{"compound": "Ba3Hf2O7", "space_group": "I4/mmm", "system": "V substituting for Hf, 1 in 4", "method": "PBEsol+SOC", "remark": "doubtful", "total magnetization of the cell [μ_B]": 0.999}
{"compound": "tetragonal CaSiN2", "space_group": "I-42d", "system": "Si-site Bi, on 1 of 16 sublattice sites", "method": "r²SCAN", "total magnetization of the cell [μ_B]": 1, "maximum local spin moment [μ_B]": 0.163}
{"compound": "fluorite AmO2", "system": "O-site N, on 1 of 16 sublattice sites", "method": "r²SCAN", "total magnetization of the cell [μ_B]": 39, "maximum local spin moment [μ_B]": 4.851}
{"compound": "orthorhombic Mg2PdO4", "space_group": "Cmmm", "system": "Pd-site Ir, on 1 of 4 sublattice sites", "method": "GGA-PBEsol", "total magnetization of the cell [μ_B]": 1, "maximum local spin moment [μ_B]": 0.522}
{"compound": "hexagonal WMo2VTe8", "space_group": "P-6m2", "system": "W-site Sb, on 1 of 4 sublattice sites", "method": "B1WC", "remark": "doubtful: the moment doesn't fit the electron count, so bands are partly filled on this k-mesh", "total magnetization of the cell [μ_B]": 4.476, "maximum local spin moment [μ_B]": 1.268}
{"compound": "trigonal Ga6As5Sb", "space_group": "P3m1", "system": "Sb-site Ge, on 1 of 4 sublattice sites", "method": "HSE", "remark": "doubtful", "total magnetization of the cell [μ_B]": 0.000, "maximum local spin moment [μ_B]": 0.000}
{"compound": "rhombohedral RbScTl2I6", "space_group": "R3", "system": "neutral antisite Sc on the Tl sublattice (site 2 of 2), 30-site supercell", "method": "HLE17", "total magnetization of the cell [μ_B]": 2, "maximum local spin moment [μ_B]": 0.659}
{"compound": "Ti3CrRu4", "space_group": "P4/mmm", "system": "neutral Ti vacancy (14-fold site), 32-atom cell", "method": "GGA-PBEsol", "remark": "doubtful", "total magnetization of the cell [μ_B]": 5.061}